DFT results

| Formula | System | Functional | Remark | Segregation energy relative to the equivalent site in bulk NiSi (negative if bound), most stable site [eV] |
|---|---|---|---|---|
| Cl replacing Ni at a (011) twin boundary in NiSi (MnP-type) | with 1.51 solute atoms per square nanometre | RPBE | not checked against measurements | -0.71 |